Computed values

triclinic In2AlGaSe4 (space group P1)
functional: SevenNet-l3i5 (machine-learned potential)
G_VRH: 11.02 GPa
E_Hill: 27.91 GPa
ω_max(Γ) of the simulation cell: 355.9 cm⁻¹
ΔE_mix vs. Cc InAlSe2 and Cc InGaSe2: 1.380 meV/atom
Poisson's ratio νH in the Hill approximation: 0.266
polycrystalline longitudinal elastic wave velocity vl: 2.701 km s⁻¹

orthorhombic CsNa2SbSe2S2 (space group Fmm2)
functional: PET-OMat-S (machine-learned potential)
G_VRH: 7.50 GPa
E_Hill: 19.41 GPa
ω_max(Γ) of the simulation cell: 355.4 cm⁻¹
ΔE_mix vs. I-42m CsNa2SbSe4 and I-42m CsNa2SbS4: 1.943 meV/atom
Poisson's ratio νH in the Hill approximation: 0.293
polycrystalline longitudinal elastic wave velocity vl: 2.787 km s⁻¹

YO2 (space group C2/m)
functional: PBEsol
G_VRH: 53.20 GPa
E_Hill: 142.9 GPa
Poisson's ratio νH in the Hill approximation: 0.343
polycrystalline longitudinal elastic wave velocity vl: 6.485 km s⁻¹
transverse acoustic velocity vT in polycrystalline form: 3.169 km s⁻¹

MgO (space group Cmc21)
functional: PBEsol
G_VRH: 41.36 GPa
E_Hill: 110.7 GPa
single-crystal elastic constant C11: 194.4 GPa
single-crystal elastic constant C12: 104.9 GPa
single-crystal elastic constant C13: 100.0 GPa
single-crystal elastic constant C33: 106.4 GPa
lab value: MgO (Fm-3m): shear modulus = 130 GPa, Young's modulus = 305 GPa (ceramic)

tetragonal Be2CdHgTe4 (space group I-4)
functional: PET-OMat-S+D3(BJ) (machine-learned potential)
G_VRH: 21.80 GPa
E_Hill: 57.10 GPa
single-crystal elastic constant C11: 72.12 GPa
single-crystal elastic constant C12: 41.44 GPa
single-crystal elastic constant C13: 40.87 GPa
single-crystal elastic constant C33: 61.56 GPa

orthorhombic Cd3SeSTe (space group C2221)
functional: Stillinger-Weber (force field)
G_VRH: 27.77 GPa
E_Hill: 70.37 GPa
ω_max(Γ) of the simulation cell: 350.3 cm⁻¹
ΔE_mix vs. I-4m2 Cd3Se2Te and I-4m2 Cd3S2Te: 1.054 meV/atom
Poisson's ratio νH in the Hill approximation: 0.267
polycrystalline longitudinal elastic wave velocity vl: 3.962 km s⁻¹

ZnGePAs (space group R3m)
functional: PET-OMAD-S (machine-learned potential)
G_VRH: 35.08 GPa
E_Hill: 89.46 GPa
single-crystal elastic constant C11: 128.1 GPa
single-crystal elastic constant C12: 53.27 GPa
single-crystal elastic constant C13: 27.85 GPa
single-crystal elastic constant C33: 124.9 GPa

tetragonal CuZrGe (space group I4/mmm)
functional: PET-OMat-S (machine-learned potential)
G_VRH: 71.03 GPa
E_Hill: 179.5 GPa
single-crystal elastic constant C11: 201.7 GPa
single-crystal elastic constant C12: 105.0 GPa
single-crystal elastic constant C13: 70.80 GPa
single-crystal elastic constant C33: 240.3 GPa

tetragonal Mg4GeS5 (space group I4)
functional: PET-MAD-S 1.6 (machine-learned potential)
G_VRH: 48.79 GPa
E_Hill: 119.8 GPa
single-crystal elastic constant C11: 145.3 GPa
single-crystal elastic constant C12: 43.26 GPa
single-crystal elastic constant C13: 36.12 GPa
single-crystal elastic constant C33: 139.9 GPa

tetragonal lithium aluminum selenide (space group P-4m2)
functional: PET-MAD-S 1.6 (machine-learned potential)
G_VRH: 21.72 GPa
E_Hill: 55.47 GPa
single-crystal elastic constant C11: 94.27 GPa
single-crystal elastic constant C12: 9.97 GPa
single-crystal elastic constant C13: 26.79 GPa
single-crystal elastic constant C33: 60.33 GPa

Ga5P4As (space group Imm2)
functional: PET-OMat-S+D3(BJ) (machine-learned potential)
G_VRH: 48.10 GPa
E_Hill: 119.7 GPa
Poisson's ratio νH in the Hill approximation: 0.244
empirical-model Hv: 7.264 GPa
polycrystalline longitudinal elastic wave velocity vl: 5.687 km s⁻¹
transverse acoustic velocity vT in polycrystalline form: 3.309 km s⁻¹

rhombohedral Ga2NAs (space group R3m)
functional: PET-OMAD-S (machine-learned potential)
G_VRH: 38.55 GPa
E_Hill: 101.8 GPa
single-crystal elastic constant C11: 135.3 GPa
single-crystal elastic constant C12: 72.78 GPa
single-crystal elastic constant C13: 59.95 GPa
single-crystal elastic constant C33: 205.4 GPa

rhombohedral Y2SeS (space group R3m)
functional: MACE-MPA-0 (machine-learned potential)
G_VRH: 49.22 GPa
E_Hill: 123.1 GPa
single-crystal elastic constant C11: 137.0 GPa
single-crystal elastic constant C12: 45.08 GPa
single-crystal elastic constant C13: 58.77 GPa
single-crystal elastic constant C33: 144.3 GPa

Ag2PtCuAl2 (space group C2)
functional: PET-OMat-S (machine-learned potential)
G_VRH: 47.74 GPa
E_Hill: 126.2 GPa
Poisson's ratio νH in the Hill approximation: 0.322
polycrystalline longitudinal elastic wave velocity vl: 4.419 km s⁻¹
transverse acoustic velocity vT in polycrystalline form: 2.266 km s⁻¹
θD from the mean sound velocity: 301.6 K

tetragonal MgNb2Ir3 (space group P4/mmm)
functional: PET-OMat-S (machine-learned potential)
G_VRH: 77.78 GPa
E_Hill: 205.0 GPa
single-crystal elastic constant C11: 295.8 GPa
single-crystal elastic constant C12: 130.5 GPa
single-crystal elastic constant C13: 142.4 GPa
single-crystal elastic constant C33: 265.1 GPa

rhombohedral Be2Mg3Se5 (space group R3m)
functional: MACE-MPA-0 (machine-learned potential)
G_VRH: 21.89 GPa
E_Hill: 58.23 GPa
single-crystal elastic constant C11: 89.45 GPa
single-crystal elastic constant C12: 39.91 GPa
single-crystal elastic constant C13: 34.54 GPa
single-crystal elastic constant C33: 120.4 GPa

Cd2Cu (space group P4/mmm)
functional: MACE-MPA-0 (machine-learned potential)
G_VRH: 9.60 GPa
E_Hill: 27.31 GPa
single-crystal elastic constant C11: 74.53 GPa
single-crystal elastic constant C12: 53.92 GPa
single-crystal elastic constant C13: 53.35 GPa
single-crystal elastic constant C33: 64.01 GPa

orthorhombic CdZn4S3Te2 (space group Imm2)
functional: Stillinger-Weber (force field)
G_VRH: 28.44 GPa
E_Hill: 76.33 GPa
Poisson's ratio νH in the Hill approximation: 0.342
polycrystalline longitudinal elastic wave velocity vl: 4.872 km s⁻¹
transverse acoustic velocity vT in polycrystalline form: 2.389 km s⁻¹
θD from the mean sound velocity: 276.3 K

cubic SrCa3O4 (space group P-43m)
functional: rigid-ion Morse (force field)
G_VRH: 7.53 GPa
E_Hill: 21.79 GPa
ω_max(Γ) of the simulation cell: 455.8 cm⁻¹
ΔE_mix vs. F-43m CaO and F-43m SrO: 8.192 meV/atom
Poisson's ratio νH in the Hill approximation: 0.447
polycrystalline longitudinal elastic wave velocity vl: 5.235 km s⁻¹

trigonal HgZn3Se4 (space group P3m1)
functional: PBEsol
G_VRH: 23.02 GPa
E_Hill: 61.20 GPa
single-crystal elastic constant C11: 88.94 GPa
single-crystal elastic constant C12: 45.36 GPa
single-crystal elastic constant C13: 38.85 GPa

monoclinic K2HfF4BrCl (space group Cm)
functional: PBEsol
G_VRH: 9.11 GPa
E_Hill: 22.74 GPa
ω_max(Γ) of the simulation cell: 568.2 cm⁻¹
Poisson's ratio νH in the Hill approximation: 0.248
polycrystalline longitudinal elastic wave velocity vl: 2.670 km s⁻¹
transverse acoustic velocity vT in polycrystalline form: 1.546 km s⁻¹

trigonal Cd3HgMn2Te6 (space group P3m1)
functional: PBEsol
remark: not the ground state
G_VRH: 12.88 GPa
E_Hill: 35.06 GPa
single-crystal elastic constant C11: 64.31 GPa
single-crystal elastic constant C12: 35.18 GPa
single-crystal elastic constant C13: 29.08 GPa
single-crystal elastic constant C33: 63.76 GPa

tetragonal In4AsPBi2 (space group I-4)
functional: PBEsol
G_VRH: 20.84 GPa
E_Hill: 54.37 GPa
ω_max(Γ) of the simulation cell: 293.1 cm⁻¹
ΔE_mix vs. I-42d In2AsBi and I-42d In2PBi: 0.460 meV/atom
Poisson's ratio νH in the Hill approximation: 0.304
polycrystalline longitudinal elastic wave velocity vl: 3.398 km s⁻¹

monoclinic barium molybdate (space group P21/m)
functional: PET-OMAD-S (machine-learned potential)
G_VRH: 13.94 GPa
E_Hill: 37.12 GPa
ΔE relative to I41/a: 51.25 meV/atom
Poisson's ratio νH in the Hill approximation: 0.331
polycrystalline longitudinal elastic wave velocity vl: 3.389 km s⁻¹
transverse acoustic velocity vT in polycrystalline form: 1.703 km s⁻¹